Simulation summary

- low-density a-InGaZnO4 (ρ = 4.75 g/cm³), O atom (bonded to 2 In and 2 Zn; 3.39 Å from the defect) at an O vacancy (charge 0; the missing O was bonded to 3 In; nearest metals In at 1.8 Å, In at 1.9 Å, In at 2.3 Å, Ga at 3.2 Å and Zn at 3.6 Å): HSE06 on r²SCAN geometries (remark: such values missed their lab check; a learned potential made the glass) nuclear quadrupole coupling constant C_Q of ¹⁷O -2.81 MHz